[HSE06 hybrid DFT] monoclinic Si6CSn2Ge3 in C2: theoretical energy band gap = 0.4 eV
[r2SCAN meta-GGA] tetragonal Rh-Pd-Al compound Rh2PdAl in I4/mmm, on the lattice of Rh2PdSn: average nearest-neighbor distance = 2.749 Å, Al-site bond length averaged over the 12 nearest neighbours = 2.800 Å
[r2SCAN meta-GGA] tetragonal La-Au-Zn-Ga compound LaAuZn2Ga in I-4m2 (remark: without LO-TO splitting): highest optical phonon frequency at Γ = 213 1/cm
[DFT (PBEsol)] rhombohedral Al2In3PAs4 in R3m: elastic tensor component C13 = 35.60 GPa, elastic tensor component C33 = 122.3 GPa, elastic tensor component C44 = 28.02 GPa, ν_VRH = 0.285, Vickers hardness HV from an empirical formula = 4.842 GPa, longitudinal wave velocity of the polycrystalline aggregate = 4.728 km/s
[r2SCAN meta-GGA] orthorhombic Hf2TaTiN2 (hafnium tantalum titanium nitride) in Amm2: average DOS within approximately ±0.2 eV of the Fermi level = 0.389 states/eV per atom, Drude ħω_p (rms average over x, y and z) = 3.868 eV, directionally averaged resistivity–mean free path product = 15.34 10⁻¹⁶ Ω m²
[r2SCAN meta-GGA] tetragonal Ta-Cu-Al compound TaCu2Al in P4/mmm, on the lattice of TaCo2Al: average nearest-neighbor distance = 2.494 Å, Cu-site bond length averaged over the 13 nearest neighbours = 2.649 Å
[r2SCAN meta-GGA] monoclinic NaCdGaTe3 (sodium cadmium gallium telluride) in Cm: direction-averaged hole mass mh (harmonic mean) = 0.914 m_0
[WC] rhombohedral PdSnTe2 (palladium tin telluride) in R-3m: formation enthalpy = -0.2 eV per atom
[HSE06 hybrid DFT] tetragonal Au-Zn compound AuZn4 in I4/mmm (remark: doubtful: this method may have relaxed the cell to another structure than the given one; without LO-TO splitting): highest optical phonon frequency at Γ = 186 1/cm
[HSE06 hybrid DFT] tetragonal GaSrBS4 in P4/nbm: lowest zone-center optical phonon frequency (negative if imaginary) = 58.62 1/cm
[DFT (PBEsol)] ZrRu2Sn in Fm-3m: cell volume per atom = 16 Å³ per atom
[PET-OMAD-S (machine-learned potential)] AlSiCN in P3m1: elastic tensor component C44 = 111.5 GPa, ν_VRH = 0.218, Vickers hardness HV from an empirical formula = 20.78 GPa, longitudinal wave velocity of the polycrystalline aggregate = 10.88 km/s, polycrystalline shear wave velocity = 6.532 km/s, Debye characteristic temperature from elastic data = 984.5 K